crystal; space group; case; functional; remark; result
indium gallium oxide (amorphous, 1 In per 5 Ga); -; "Ga atom (neighbours O at 1.89, 1.92, 1.97, 1.99 and 2.25 Å; nearest metal Ga at 2.76 Å; 1.4 Å from the defect) at an O vacancy with one H 3.3 Å away (charge 0; as H on metal; the missing O was bonded to 3 Ga; the metals nearest to the vacant site are Ga at 1.4 Å, Ga at 1.8 Å, Ga at 2.2 Å, Ga at 3.2 Å and Ga at 3.6 Å)"; LAK on r²SCAN geometries; "not checked against measurements; a learned potential made the glass; the isotropic part lacks core polarization; this form is never the stable one in HSE06"; "⁶⁹Ga isotropic hyperfine coupling constant 398 MHz; ⁶⁹Ga hyperfine tensor eigenvalue closest to zero 363 MHz; ⁶⁹Ga hyperfine principal value (intermediate in magnitude) 367 MHz; principal ⁶⁹Ga hyperfine coupling constant of largest magnitude 464 MHz"
clean Pt(111); -; ordered monolayer of the phosphonic acid C12H27O3P (R-PO(OH)2 → RPO3* + H2, R = dodecyl); optB88-vdW on rev-vdW-DF2 geometries; this kind of calculation missed its lab check; most stable coverage by energy per molecule (among 3.75, 4.28 and 5) 4.28 molecules/nm²
elementary step HCOOH* → HCOO* + H* on the Ru(0001) surface precovered by 1.3 chd nm⁻²; -; 1.59 nm² cell, chd: 1,3-cyclohexadiene; harmonic transition-state theory on optB88-vdW//rev-vdW-DF2; "the same calculation in rev-vdW-DF2 missed its lab check on clean surfaces' barriers; the search may have missed a lower arrangement of the layer"; "log10 of the forward rate coefficient in s⁻¹ at 200 °C 12.7; log10 of the forward rate coefficient in s⁻¹ at 300 °C 12.8; log10 of the forward rate coefficient in s⁻¹ at 400 °C 12.8; log10 of the reverse rate constant in s⁻¹ at 300 °C, per site at unit coverages 2.7"
bare Au(111); -; ordered monolayer of the phosphonic acid C6H6F9O3P (R-PO(OH)2 → RPO3H* + ½ H2, R = 1H,1H,2H,2H-perfluorohexyl); optB88-vdW on rev-vdW-DF2 geometries; "not checked against measurements; without the herringbone reconstruction; a small difference, which magnifies errors"; "ΔE per added molecule (2.29 → 2.75 molecules/nm², ΔE < 0 favorable) -1.0 eV; ΔE per added molecule (2.75 → 3.43 molecules/nm², ΔE < 0 favorable) -1.3 eV"
amorphous InGaZnO_x (In/Ga/Zn molar ratio 10/1/1); -; "In atom (bonded to 5 O; to 4 O without the defect; 3.14 Å from the defect) at an O vacancy with one H 2.3 Å away (charge -1; as H on metal; the missing O was bonded to 3 In; the metals nearest to the vacant site are In at 1.5 Å, In at 1.9 Å, In at 2.3 Å, In at 3.1 Å and In at 3.5 Å)"; HSE06 on r²SCAN geometries; "such values missed their lab check, which had only other elements; a learned potential made the glass; it may ionize in a larger cell; metals trap two of the electrons, and in HSE06 such forms are almost never as stable as charge +1"; ¹¹⁵In quadrupolar coupling constant C_Q 269 MHz
alpha-quartz O2Si; -; Cu–Sn defect pair (Cu_i–Sn_Si), spin-1/2 center with charge +2 and roughly C1 symmetry; r²SCAN on HSE06 geometries; -; "integrated spin density summed over all Cu sites 0.70 electrons; integrated spin density summed over all O sites 0.30 electrons; integrated spin density summed over all Si sites 0.00 electrons; integrated spin density summed over all Sn sites 0.00 electrons"
rearranged bare monoclinic ZrO2(001) after adsorption of 11.2 HCl/nm²; -; 1.07 nm² surface cell; r²SCAN+rVV10; a rebuilt layer, which a real surface needn't reach; "pre-modification mean Bader charge of surface Zr that becomes bonded to 1 added Cl 2.62 e; post-modification mean Bader charge of surface Zr bound to 1 added Cl 2.68 e; avg. Zr-O back bond length, surface before modification, intact bonds, surface Zr with 1 added Cl 2.114 Å; ⟨d(Zr–O)⟩ of the intact back bonds after modification for surface Zr bonded to 1 of the added Cl atoms 2.143 Å"
diffusion of the interstitial B along the Σ5 (310)[001] symmetric tilt grain boundary in θ-CuAl2; -; -; r²SCAN; "not checked against measurements; a path might leave an antisite behind; some host atoms leave their sites in the lowest form"; "Em along [1-30] 1.52 eV; lowest-direction migration energy relative to bulk 0.33 eV; migration barrier in the easiest direction minus the bulk's, plus the segregation energy 0.01 eV"
vapor-phase exchange reaction of YCl3 with SiH3N(CH3)2 yielding Y(N(CH3)2)Cl2 and SiH3Cl; -; -; collision-limit rate theory on ωB97M-V//ωB97X-D3(BJ); "not checked against measurements; no saddle was found, and the real rate may be far lower; the pair may be trapped as a complex"; "decadic logarithm of an upper limit on the reaction rate constant in cm³ per molecule per second at 100 °C in the high-pressure limit -19.4; decadic logarithm of an upper limit on the reaction rate constant in cm³ per molecule per second at 200 °C in the high-pressure limit -17.4; decadic logarithm of an upper limit on the reaction rate constant in cm³ per molecule per second at 300 °C in the high-pressure limit -16.1; decadic logarithm of an upper limit on the reaction rate constant in cm³ per molecule per second at 400 °C in the high-pressure limit -15.1"
rutile GeO2; P42/mnm; Mn on Ge's site, net spin 3 μB at charge 0 and 4 μB at charge -1; HISS; such barriers missed their lab check, and real ones can be far lower; "classical barrier to electron trapping by the defect in charge state 0, from configuration-coordinate curves 0.21 eV; Marcus barrier height for electron trapping at the defect with charge 0 0.25 eV; classical barrier to hole trapping by the defect in charge state -1, from configuration-coordinate curves 0.51 eV; Marcus barrier height for hole trapping at the defect with charge -1 0.39 eV"
one Br atom on free-standing graphene with a single C vacancy whose 3 rim atoms are replaced by N; -; -; HSE06-D3(BJ) on r²SCAN+rVV10 geometries; barely checked against measurements; "atomic binding energy at the strongest binding site (free-atom reference, exothermic positive) 0.95 eV; ΔE relative to ½ Br2, deepest site 0.20 eV; lowest-energy-site energy relative to adsorption on the pristine layer -0.37 eV"
diffusion of subsurface N toward the W(110) surface; -; least strongly bound atom of the N adlayer (10.5 nm⁻², 6 per cell), from its lowest-energy site within 2.15 Å below the surface to its lowest-energy adsorption site, other adatoms remaining on the surface; r²SCAN+rVV10 on rescaled rev-vdW-DF2 geometries; "not checked against measurements; the saddle leads to a state with another adatom moved"; zero-point-exclusive overall barrier height 1.29 eV
gaseous CH2FO; -; name: fluoromethoxy radical; binary-encounter-Bethe (BEB) theory on G0W0 levels//ωB97X-D3(BJ); not checked against measurements; "total electron-impact ionization cross section at 15 eV 0.163 Å²; total electron-impact ionization cross section at 20 eV 0.908 Å²; total electron-impact ionization cross section at 30 eV 2.52 Å²; total electron-impact ionization cross section at 50 eV 4.24 Å²; total electron-impact ionization cross section at 70 eV 4.90 Å²; total electron-impact ionization cross section at 100 eV 5.14 Å²"
fluorinated m-HfO2(001) with 7.6 bridging F/nm²; -; "C atom (bonded to H, N and C; one of 2 alike) of intact adsorbed pyridine, surface concentration Γ = 0.95 nm⁻²"; r²SCAN ΔSCF on r²SCAN+rVV10 geometries; "not checked against measurements; one of several forms of this termination; the surface is metastable, as it has a lower form"; "C 1s binding energy shift with respect to C bonded to H, N and C in pyridine vapor 0.39 eV; initial-state part of the C 1s shift (relative to C bonded to H, N and C in gaseous pyridine) 1.56 eV; final-state (screening) part of the C 1s shift (relative to C bonded to H, N and C in gaseous pyridine) -1.17 eV"
ZrS2; P-3m1; cleavage on the (10-10) plane, 1T polytype, cut between atomic planes 1.06 Å apart, with S outermost on both sides; r²SCAN+rVV10; -; "traction at a rigid opening displacement of 1.05 Å 10.5 GPa; traction at a rigid opening displacement of 1.4 Å 6.92 GPa; traction at a rigid opening displacement of 1.9 Å 3.67 GPa; traction at a rigid opening displacement of 2.6 Å 1.65 GPa; traction at a rigid opening displacement of 3.6 Å 0.60 GPa"
near-interface Ga vacancy, SiO2 on the polar faces of GaN; -; 5.9 Å into the GaN from interface 1 (Ga-face (0001) GaN against SiO2), site bonded to 4 N; HISS; "one site in one model; the defect moves or rebonds away from this site; not converged with the cell's size; an unsure charge correction; the same calculation in HSE06 missed its lab check"; effective correlation energy U_eff at charge state +3 0.95 eV
reaction Rh(acac)(cod)(g) + 3/4 (CH3)3CNH2(g) → Rh(s) + 15/4 CH3CHCH2(g) + 2 CH2CO(g) + 3/4 HCN(g); -; acac: acetylacetonate, cod: 1,5-cyclooctadiene; optB88-vdW//rev-vdW-DF2; this method missed its lab check, putting depositions too far uphill; "ΔE_elec of reaction 5.10 eV; ΔG_rxn (200 °C, each gas at 1 bar) 0.21 eV; ΔG_rxn (300 °C, each gas at 1 bar) -0.70 eV; ΔG_rxn (400 °C, each gas at 1 bar) -1.60 eV"
clean AlN(0001)-(2×2) surface with Al adatoms; -; neutral As atom on N's site, 1.00 nm² supercell; r²SCAN+rVV10; "includes a rearrangement of the surface; its k-points omit Γ, so the gap may be too wide"; "highest occupied level of the slab (with As in the sixth atomic layer, relative to vacuum) -4.47 eV; lowest unoccupied level of the slab (with As in the sixth atomic layer, relative to vacuum) -3.00 eV"
reaction CH3OH* → CH3* + OH* on Si/Ti-terminated C54-TiSi2(131) (axes a < b < c); -; -; harmonic transition-state theory on r²SCAN+rVV10//rev-vdW-DF2; the same calculation in rev-vdW-DF2 missed its lab check on barriers; "log10 of the forward rate coefficient in s⁻¹ at 200 °C 1.7; log10 of the forward rate coefficient in s⁻¹ at 300 °C 3.9; log10 of the forward rate coefficient in s⁻¹ at 400 °C 5.5; log10 of the reverse rate constant in s⁻¹ at 300 °C, per site at unit coverages -8.7; log10 γ at 300 °C, γ = reaction probability per gas-surface collision -0.3"
interstitial Ti atom in organosilicate glass (SiCOH) with 25% CH2 bridges; -; EF at midgap; PBEsol on r²SCAN geometries; "not checked against measurements; the glass is a bond-switching model"; lowest-energy charge state 1 e
beta-Ga2O3; C2/m; Hf on Ga's site next to a vacancy of Ga, on the Ga site with 4 O neighbours at a mean 1.84 Å and the Ga site with 4 O neighbours at a mean 1.84 Å, net spin 2 μB at charge 0 and 1 μB at charge -1; HISS; "it has rearranged away from the named sites; one charge is never the lowest (negative U); the host also self-traps holes; such values missed their lab check"; free-to-bound emission linewidth at 0 K (hole capture in charge state -1) 0.59 eV
BeCu; #221; shear plane (110), shear direction [001], remaining stresses zero; r²SCAN; -; "minimum phonon frequency over q-points commensurate with a small supercell at a shear strain of 7% (excluding acoustic modes at Γ, imaginary given as negative) 3.27 THz; minimum phonon frequency over q-points commensurate with a small supercell at a shear strain of 10.5% (excluding acoustic modes at Γ, imaginary given as negative) 2.38 THz"
CTa; #225; vacancy-mediated migration of Sc, Ta sublattice, paired with V_Ta, rich limits at the elemental references or the onset of spontaneous vacancy formation, other compounds not considered; PBEsol on r²SCAN geometries; "the same calculation in r2SCAN missed its lab check; a saddle isn't fully relaxed; diffusion in real samples may be far faster"; "diffusion activation energy at the equilibrium vacancy concentration under Ta-rich conditions 9.21 eV; diffusion activation energy at the equilibrium vacancy concentration under C-rich conditions 8.78 eV"
GeS2 glass; -; reaction S-S + HCl → S-Cl + H-S of one molecule with one S-S bond, at one typical 2.06 Å bond, attacked S bonded to 1 S and 1 Ge, leaving S bonded to 1 S and 1 Ge at 94° to the bond; r²SCAN+rVV10; a learned potential made the glass; "zero-point correction ΔE_ZPE for the intact molecule adjacent to the bond before reaction (vs. isolated molecule and pristine glass) 0.03 eV; zero-point energy (ZPE) contribution to the transition state energy, referenced to the isolated molecule and the empty glass 0.05 eV; zero-point contribution to the energy of reaction (referenced to the isolated molecule and pristine glass) 0.05 eV"
Ni(CH2CHCH2)Cp adsorbed on Si-terminated NiSi2(111) precovered with 2.6 N(CH3)2 per nm²; -; surface cell area 1.15 nm²; r²SCAN+rVV10//rev-vdW-DF2; the same calculation in rev-vdW-DF2 missed its lab check on clean surfaces; "formation energy from gas-phase (allyl)(cyclopentadienyl)nickel -1.45 eV; adsorption energy difference from the bare surface (positive if weaker) 0.49 eV"
CH3 on Ir(111) with 2.5 Me-amd nm⁻² preadsorbed; -; 1.61 nm² cell, Me-amd: N,N'-dimethylacetamidinate; RPBE//rev-vdW-DF2; "the same calculation in rev-vdW-DF2 missed its lab check on clean surfaces; the clean surface's cell may differ in width"; adsorption energy difference from the bare surface (positive if weaker) 0.26 eV
clean Mo(110); -; band of the antisymmetric N-H stretch of NH2 bonded to two Mo (2 modes per cell) at the reacting site after the step N2H4 → NH2* + NH2* (N2H4 dissociates at its N-N bond), cell area 1.1 nm²; rev-vdW-DF2; "not checked against measurements; the product may have lower forms"; infrared intensity per cell for polarization perpendicular to the surface 0.9 km/mol
slab of hexagonal wurtzite Zn0.67Mg0.33O(0001) in contact on both sides with the N-terminated surface of short-circuited MoN(0001) electrodes; -; t = 8 cation layers, ordered zigzag chains of minority cations, MoN (NiAs type) strained to film, monodomain, abrupt interfaces; r²SCAN+rVV10; "not checked against measurements; an electrode reconstructed; carriers spilled into the film in r2SCAN+rVV10, so barriers and fields reflect a pinned band edge, not the interface"; electric field in the film perpendicular to the interfaces (positive in the polarisation direction) -2.8 MV/cm
pseudomorphic Al0.25Ga0.75As on GaAs(001); -; "Ga atom (bonded to 3 As at 2.46 to 2.51 Å and 1 Ga at 2.49 Å; bonded to the added Ga; 6.5 Å into the Al0.25Ga0.75As from the interface) at Ga on As's site (charge -1; spin moment 1 μB; 4.9 Å into the Al0.25Ga0.75As from the interface) in a stack"; HSE; "one small model of the interface; the alloy is an ordered stand-in; not converged with the cell's size"; net charge on Ga from ground-state IAO population analysis 0.07 e
indium gallium oxide (amorphous, 3 In per 1 Ga); -; O atom (bonded to 3 In and 1 Ga at 1.95 to 2.45 Å), quenched structure 7, no defects; LAK on r²SCAN geometries; "such values missed their lab check; a learned potential made the glass"; C_Q (e²qQ/h) of ¹⁷O -1.80 MHz
amorphous InGaZnO_x (In/Ga/Zn molar ratio 3/2/1); -; O atom (neighbours Ga at 1.84 Å (which has 4 O), Ga at 1.86 Å (4 O), Zn at 2.13 Å (4 O), In at 2.62 Å (6 O)), pristine, quenched model 3, 1 eV broadening, energies calibrated against the measured ZnO peak; r²SCAN with a full core hole; "not checked against measurements; a learned potential made the glass"; "O K-edge XAS peak cross-section (1st of 3 peaks) 0.80 Mb; σ_peak (O K-edge, 2nd of 3 peaks) 1.19 Mb; absolute height of the 3rd of 3 oxygen K-edge absorption peaks 0.46 Mb"
amorphous In-Zn oxide (In:Zn = 2:1); -; "In atom (with a share of the trapped electrons; neighbours O at 2.14, 2.21, 2.22 and 2.32 Å; nearest metal In at 2.97 Å; 3.24 Å from the defect) at interstitial H (charge -1; as a hydroxyl; nearest metals Zn at 2.5 Å, Zn at 2.6 Å, In at 2.7 Å, In at 2.8 Å and In at 2.9 Å)"; HSE06 ΔSCF on r²SCAN geometries; "not checked against measurements; a learned potential made the glass; metals trap two of the electrons, and in HSE06 such forms are almost never as stable as charge +1; includes a lasting rearrangement of the glass; without the cell's charged background, about 0.2 eV higher per unit of positive charge"; In 3d core-level shift (CLS) from the mean In binding energy in the pristine film -0.06 eV